r2SCAN+rVV10 run on a-Ge–Si–Se (50 at.% Ge, 8 at.% Si and 42 at.% Se) (remark: a learned potential made the glass) finished: ρ = 4.64 g/cm3